diamond cubic Si (Fd-3m, No. 227), complex formed by Zn at a substitutional site and an interstitial Cu atom, charge 0, spin 1/2, about Cs symmetry, nucleus: Si with 4 Si at 2.35 to 2.36 Å, 3.86 Å from the atom with the most spin, mean of 2 alike | PBEsol on HSE06 geometries | Voronoi atomic spin population ρ 0.021 electrons